According to vdW-DF-cx, Cd2Zn5O7 in R3m, rhombohedral (remark: doubtful: the gap is so narrow that the bands may be crossed or inverted) has a calculated minimum direct band gap of 0.087 eV.
At the HSE06@PBE level, ordered GeS0.5Se0.25Te0.25 in Pm, monoclinic shows a calculated minimum direct band gap of 1.143 eV.
At the HSE06@PBE level, CdZn2S3 in P3m1, trigonal (uniaxially strained by -2.4% along [1-100]) shows a calculated minimum direct band gap of 2.359 eV.
At the PBE0 level, Hf2TiO6 in P-3m1, trigonal (pressure: 20 GPa) shows a calculated minimum direct band gap of 4.610 eV.
At the HSE06@PBE level, In2O3 in Pbcn, orthorhombic shows a calculated minimum direct band gap of 2.416 eV. Measurements on In2O3 (Ia-3) find an optical gap of 3.7 eV.
At the PBEsol level, a sheet of BiInSTe2 shows a calculated minimum direct band gap of 0.939 eV.
According to HSE06@PBE, β-Ge3N4 in P63/m (+3% biaxial strain in the (0001) plane, other dimensions held) has a calculated minimum direct band gap of 2.379 eV.
At the GW (G0W0 from PBE) level, Ag2CO3 in P21/m, monoclinic (-2.4% [010] uniaxial strain, lateral dimensions fixed) shows a calculated minimum direct band gap of 2.644 eV.
According to GW (G0W0 from PBE), TiO2 in P42/nmc has a calculated minimum direct band gap of 3.866 eV. As measured, TiO2 (anatase, I41/amd) has a smallest direct gap of 3.5 eV.
At the PBE level, ordered In0.25Al0.75Sb in Amm2, orthorhombic shows a calculated minimum direct band gap of 0.884 eV.
According to HSE06@PBE, RuIn3 in P42/mnm, tetragonal (uniaxially strained by +1.5% along [110]) has a calculated minimum direct band gap of 0.973 eV.
According to HSE06, a nanosheet of InSe (+1% uniaxial strain along the shortest lattice vector) has a calculated minimum direct band gap of 2.815 eV.